BaCo$_{2}$Si$_{2}$ (#139), Ni atom occupying a Si lattice site (Ni$_{\mathrm{Si}}$), 1 in 10 by PET-OMat-S (machine-learned potential) (remark: doubtful: this method may have relaxed the cell to another structure than the given one) => energy of substitution 2.5 eV